We ran DD-PBE0 on HSE06 geometries on a Tc-for-Al substitution in wurtzite AlN (charge -1, spin 5/2, about C3v symmetry, nucleus: N with 3 Al at 1.84 to 1.85 Å and 1 Tc at 2.14 Å, 2.14 Å from the atom with the most spin) and found that its isotropic hyperfine parameter A_iso of ¹⁴N is 1.41 MHz, its nitrogen-14 anisotropic hyperfine parameter (A∥ − a)/2 is -0.06 MHz, its ¹⁴N NQCC is 0.34 MHz and its spin-up minus spin-down electron count in the atom's Voronoi cell is 0.169 electrons.